Calculated properties

crystal & case & functional & remark & result \\
\hline
reaction of adsorbed TiI4 with adsorbed AlH3 to give adsorbed AlH3I and adsorbed TiI3 on Al-terminated γ-TiAl(110) & - & r2SCAN+rVV10//rev-vdW-DF2 & this method puts whole depositions too far uphill; the energy of spin polarization is rev-vdW-DF2's; an adsorbed state has a lower form, perhaps behind a barrier; a bond is so stretched that an adsorbate may be little more than its pieces; the slab's lower magnetic state isn't used & energy change of the surface reaction, each species adsorbed on its own -2.16 eV \\
the reaction WOI* → WO* + I* on W(110) & - & RPBE//rev-vdW-DF2 & this method puts whole depositions too far uphill & energy change of the surface reaction, each species adsorbed on its own 0.36 eV \\
SrTiO3 glass & reaction Ti-O + H2O → Ti-OH + H-O of one molecule with one Ti-O bond, typical-bond average, N = 3 & r2SCAN on r2SCAN+rVV10 geometries & the same calculation in r2SCAN+rVV10 missed its lab check on reaction energies; a learned potential made the glass; the search is unsure in glasses with a metal; at some sites the attacked bond doesn't fully break & energy of the product minus that of the free molecule plus the empty glass 0.00 eV \\
reaction of adsorbed NH with adsorbed O to give adsorbed OH and adsorbed N on the (111) surface of NiSi terminated by both Ni and Si & - & r2SCAN+rVV10//rev-vdW-DF2 & not checked against measurements & energy change of the surface reaction, each species adsorbed on its own 0.74 eV \\
bare TiN(100) & reaction Ru(C6H6)(chd) → Ru(chd)* + C6H6* (and then C6H6 leaves to the gas; Ru(C6H6)(chd) = (benzene)(1,3-cyclohexadiene)ruthenium), 1.16 nm² cell & RPBE//r2SCAN+rVV10 & not checked against measurements & adsorbed-product state energy with respect to the isolated reactants 0.41 eV; reaction energy including product desorption, relative to the separated reactants -0.06 eV; reaction energy for desorption of the gaseous product -0.46 eV \\
a-Si3N4 (4.3 NH2/nm², 4.3 NH/nm²) after the reaction N-H* + WF6 → N-WF5* + HF & reaction WF5* + H2 → WHF4* + HF, lateral cell area: 1.16 nm² & HSE06-D3(BJ)//r2SCAN+rVV10 & not checked against measurements; its edge-sharing tetrahedra may be unusually reactive; one patch of a glass that a learned potential made; the precursor's own reaction is doubtful; the slab has a lower form & reaction energy including product desorption, relative to the separated reactants 1.28 eV; ΔE_rxn (separated reactants → separated products, surface annealed) 1.13 eV \\
formation of cyclo[CCHCHCHCH]* and H* from a chemisorbed Cp ligand on Ir(211) & - & r2SCAN+rVV10//rev-vdW-DF2 & not checked against measurements & energy change of the surface reaction, each species adsorbed on its own -0.10 eV \\
acac(ads) + HCOOH(ads) → Hacac(ads) + HCOO(ads) on Cu(111) & Hacac: acetylacetone (enol), acac: acetylacetonate & optB88-vdW//rev-vdW-DF2 & not checked against measurements & energy change of the surface reaction, each species adsorbed on its own -0.48 eV \\
the reaction Al(C2H5)2(acac)* → Al(C2H5)(acac)* + C2H5* on Al/Ir-terminated IrAl(110) & acac: acetylacetonate & rev-vdW-DF2 & this method puts whole depositions too far uphill; a bond is so stretched that an adsorbate may be little more than its pieces & energy change of the surface reaction, each species adsorbed on its own -0.78 eV \\
the reaction CCN* → CN* + C* on Si-terminated tetragonal MoSi2(112) & - & r2SCAN+rVV10//rev-vdW-DF2 & not checked against measurements; the surface itself rearranges & energy change of the surface reaction, each species adsorbed on its own 1.13 eV \\
amorphous Al2O3 surface with an OH density of 7.2 nm⁻² & reaction [CHO2]* + MoO2Cl2 → Cl* + [CHO2]MoO2Cl* at a full inhibitor layer of HCOOH (bound by HCOOH + OH* → CHO2* + H2O; 4.5 per nm²), lateral cell area: 1.11 nm² & ωB97M-V//r2SCAN+rVV10 & not checked against measurements; one patch of a glass that a learned potential made; other bonds change too; the slab has a lower form & adsorbed-product state energy with respect to the isolated reactants -0.72 eV \\
loss of one H atom from adsorbed CH3C(O)CHC(CH2)O to the Mo(111) surface, leaving CH2C(O)CHC(CH2)O* and H* & - & RPBE//rev-vdW-DF2 & not checked against measurements & energy change of the surface reaction, each species adsorbed on its own -0.35 eV \\
Si(001)-(2×1)-H surface & reaction H* + H* → H2(g) (recombinative desorption) at facing atoms of two dimer rows (Si-H and Ge-H), 2.36 nm² slab cell & HSE06-D3(BJ)//r2SCAN+rVV10 & not checked against measurements & reaction energy including product desorption 2.09 eV \\
the reaction SiCl2F* → SiClF* + Cl* on Si-terminated tetragonal WSi2(112) & - & RPBE//rev-vdW-DF2 & not checked against measurements & energy change of the surface reaction, each species adsorbed on its own -0.14 eV \\
the reaction HCO* → CO* + H* on Al/Rh-terminated RhAl(110) & - & r2SCAN+rVV10//rev-vdW-DF2 & not checked against measurements & energy change of the surface reaction, each species adsorbed on its own -1.11 eV \\
the reaction SiClN(C(CH3)(NCH3))(CH3)* → SiN(C(CH3)(NCH3))(CH3)* + Cl* on Si-terminated IrSi(011) (axes b < a < c) & - & RPBE//rev-vdW-DF2 & not checked against measurements & energy change of the surface reaction, each species adsorbed on its own -0.34 eV \\
the reaction TiCp2* + H* → Ti(Cp)* + CpH* on Al-terminated Al3Ti(110) & - & optB88-vdW//rev-vdW-DF2 & this method puts whole depositions too far uphill; a bond is so stretched that an adsorbate may be little more than its pieces & energy change of the surface reaction, each species adsorbed on its own -0.33 eV \\
amorphous Ta2O5 surface with an OH density of 4.7 nm⁻² & reaction MoCl5 → MoCl4* + Cl* at a full inhibitor layer of acetic acid (bound by AcOH + OH* → C2H3O2* + H2O; 3.9 per nm²), lateral cell area: 1.27 nm² & HSE06-D3(BJ)//r2SCAN+rVV10 & not checked against measurements; one patch of a glass that a learned potential made; the reference layer relaxed to a lower form; the slab has a lower form & adsorbed-product state energy with respect to the isolated reactants -1.07 eV \\
the reaction COOH* → CO* + OH* on Ru(10-15) & - & optB88-vdW//rev-vdW-DF2 & not checked against measurements & energy change of the surface reaction, each species adsorbed on its own -1.16 eV \\
the reaction CH3NHC* → CH3NC* + H* on Ni(111) & - & RPBE//rev-vdW-DF2 & not checked against measurements & energy change of the surface reaction, each species adsorbed on its own 0.06 eV \\
formation of RhO* and hfac* from RhO(hfac)* on the Rh(111) substrate & hfac: hexafluoroacetylacetonate & optB88-vdW//rev-vdW-DF2 & this method puts whole depositions too far uphill & energy change of the surface reaction, each species adsorbed on its own 0.61 eV \\
amorphous Hf2Si2O5N2 & reaction Si-O + H2O → Si-OH + H-O of one molecule with one Si-O bond, lowest found in a search over such bonds & r2SCAN+rVV10 & this method missed its lab check on reaction energies; a learned potential made the glass; the search is unsure in glasses with a metal; includes a lasting rearrangement of the glass & energy of the product minus that of the free molecule plus the empty glass -1.12 eV \\
HfO2(001) (monoclinic phase, bare surface) & etch step *OH + *OH → *O + H2O(g) (H2O forming from OH and a neighbouring OH; once the site has reacted with 2 HBr), lateral cell area of 1.06 nm² & r2SCAN+rVV10 & not checked against measurements; the initial surface may have a lower form; the surface is metastable, as it has a lower form & ΔE to the separated products 1.90 eV \\
4H-SiC(0001), with one OH on each top Si atom & reaction O-H* + Ru(EtCp)2 → O-Ru(EtCp)* + EtCpH (Ru(EtCp)2 = bis(ethylcyclopentadienyl)ruthenium), 0.98 nm² cell & HSE06-D3(BJ)//r2SCAN+rVV10 & not checked against measurements; on the hexagonally stacked one of this polytype's two terraces; the gaseous product is hardly bound there & adsorbed-product state energy with respect to the isolated reactants 1.99 eV \\
dimer-reconstructed Si(100)-(2×1) surface with each dimer atom capped by one F & etch step (*Ge)SiF3 + F(g) → *Ge• + SiF4(g) (F• breaking the last Si-Ge back bond, from the Si side; once the site has reacted with 2 F2; Ge in place of three of the site's Si neighbours), lateral cell area of 1.18 nm² & rev-vdW-DF2//r2SCAN+rVV10 & not checked against measurements & reaction energy at infinite separation of both reactants and products -4.60 eV; E(adsorbed products) − E(separated reactants) -4.97 eV; desorption energy of the gaseous reaction product 0.37 eV \\
methylated amorphous SiO2 (a model of SiOCH), with 2.8 Si-CH3 and 1.4 OH per nm² & reaction O-H* + AlHMe2 → O-AlHMe* + CH4 (AlHMe2 = hydridodimethylaluminium), 1.45 nm² cell & ωB97M-V//r2SCAN+rVV10 & not checked against measurements; one patch of a glass that a learned potential made; the slab may have a lower form & adsorbed-product state energy with respect to the isolated reactants -2.29 eV; reaction energy including product desorption, relative to the separated reactants -2.08 eV; reaction energy for desorption of the gaseous product 0.21 eV \\
dissociation of adsorbed CH3C(CH2)(CH3)N into CH3C(CH2)CH3* and N* on Si-terminated Mo3Si(110) & - & RPBE//rev-vdW-DF2 & not checked against measurements & energy change of the surface reaction, each species adsorbed on its own 0.75 eV \\
reaction TaCp2* → Ta(cyclo[CCHCHCHCH])(Cp)* + H* on Si-terminated TaSi2(10-12) & - & rev-vdW-DF2 & this method puts whole depositions too far uphill & energy change of the surface reaction, each species adsorbed on its own -0.97 eV \\
carbon-doped oxide (SiCOH) with two CH3 for every three Si (amorphous Si27C18O45H54 model) & reaction Si-CH3 + HCl → Si-Cl + CH4 of one molecule with one Si-CH3 bond, one site picked for a low-lying TS, d(Si–C) = 1.84 Å, attacked Si bound to 3 O + 1 C, leaving C to 3 H + 1 Si, ∠Si–C–X = 109°, 112°, 112° & r2SCAN on r2SCAN+rVV10 geometries & the same calculation in r2SCAN+rVV10 missed its lab check on reaction energies; the glass is a bond-switching model & E(reacted glass) + E(gas-phase by-product) − E(pristine glass) − E(gas-phase reactant) -1.12 eV \\
reaction Sc(Me-amd)2* → Sc(CH3NC(CH3)NCH2)(Me-amd)* + H* on Al/Sc-terminated Al3Sc(111) & Me-amd: N,N'-dimethylacetamidinate & r2SCAN+rVV10//rev-vdW-DF2 & this method puts whole depositions too far uphill & energy change of the surface reaction, each species adsorbed on its own -0.04 eV \\
SiBrCl_ad → SiBr_ad + Cl_ad on TiSi2(021) (C49 phase, Si termination, axes b > c > a) & - & r2SCAN+rVV10//rev-vdW-DF2 & not checked against measurements & energy change of the surface reaction, each species adsorbed on its own -0.75 eV \\
dissociation of adsorbed CHCHNH into CHCHN* and H* on Si-terminated NiSi2(111) & - & optB88-vdW//rev-vdW-DF2 & not checked against measurements & energy change of the surface reaction, each species adsorbed on its own 0.56 eV \\